- ferroelectric LN in R3c, rhombohedral, Sr_Nb: DD-RSH-CAM most positive stable charge 3 e, lower limit of the stable charge states -3 e
- tetragonal BTO, Au_Ti: HSE06 hybrid DFT (remark: the perfect host is probably unstable at 0 K) most positive stable charge 1 e, lower limit of the stable charge states -3 e
- HZO in P1̄, triclinic, Ptᵢ, chemically ordered alloy: HSE06 hybrid DFT (remark: a further charge may be stable; a lower state may be missing; this method missed its lab check) most positive stable charge 4 e, lower limit of the stable charge states -2 e
- InAl3P4 in P-43m, Cr on In's site, an ordered alloy: HSE06 hybrid DFT (remark: this method missed its lab check) most positive stable charge 1 e
- zinc-blende cadmium sulphide, Sc_Cd: HSE06 hybrid DFT (remark: a further charge may be stable; this method missed its lab check) most positive stable charge 1 e, lower limit of the stable charge states 0.00 e
- Ge4SeS3 in P-1, Ta on Ge's site, an ordered alloy, on the 2i site with 3 S neighbours at a mean 2.44 Å: r2SCAN+rVV10 with HSE06 band edges (remark: a charge may not be stable) most positive stable charge 3 e, lower limit of the stable charge states -2 e
- Al₄Sb₃As in P4̄3m, cubic, O_As, chemically ordered alloy: HSE06 hybrid DFT (remark: a further charge may be stable; this method missed its lab check) most positive stable charge 1 e, lower limit of the stable charge states -1 e
- magnesium aluminum oxide spinel, Nb_Mg: r2SCAN with HSE06 band edges (remark: a further charge may be stable) most positive stable charge 3 e
- galena (PbS) in Fm-3m, P on Pb's site: r2SCAN+rVV10 with HSE06 band edges (remark: this method missed its lab check) most positive stable charge 1 e, lower limit of the stable charge states 0.00 e
- orthorhombic antimony triselenide, Wᵢ: r2SCAN+rVV10 with HSE06 band edges (remark: a lower state may be missing; a charge may not be stable; a further charge may be stable) most positive stable charge 6 e, lower limit of the stable charge states -4 e
- monoclinic gallium(III) oxide, Clᵢ: HSE06 hybrid DFT (remark: a lower state may be missing; a further charge may be stable; the carriers may be the host's own; a charge may not be stable; this method missed its lab check) most positive stable charge 3 e
- BiSbTe₃ in P2/m, monoclinic, Ti_Bi, chemically ordered alloy: DD-RSH-CAM (remark: a charge may not be stable; this method missed its lab check) most positive stable charge 0.00 e, lower limit of the stable charge states -1 e
- GaAlSb2 in P-4m2, Ta on Ga's site, an ordered alloy: HSE06 hybrid DFT most positive stable charge 1 e, lower limit of the stable charge states 0.00 e
- AlIn₃As₄ in P4̄3m, cubic, Sr_In, chemically ordered alloy: r2SCAN+rVV10 with HSE06 band edges (remark: a further charge may be stable; this method missed its lab check) most positive stable charge 0.00 e, lower limit of the stable charge states -1 e
- rhombohedral LaAlO3 in R-3c, Ag on Al's site: HSE06 hybrid DFT most positive stable charge 2 e, lower limit of the stable charge states -2 e
- hafnon (hafnium orthosilicate), Ni_Si: r2SCAN with HSE06 band edges (remark: a charge may not be stable; a lower state may be missing; the carriers may be the host's own; this method missed its lab check) most positive stable charge 2 e